DFT results

($\bar{1}$11) surface of monoclinic HfO$_2$, originally clean, then dosed with 0.8 HBr per nm², recoil ejection of H from the surface, kick along the outward normal to the H atom, which has 1 H-O bond to the surface and lies 0.39 Å below the highest atom, 1.31 nm² cell at 0 K, one trajectory after a recoil of 5.704 eV by r2SCAN molecular dynamics -> normal kinetic energy of the H atom at 1.74 fs 3.63 eV, normal kinetic energy of the H atom at 4.18 fs 1.22 eV, normal kinetic energy of the H atom at 9.28 fs 0.20 eV, normal kinetic energy of the H atom at 18.51 fs 0.17 eV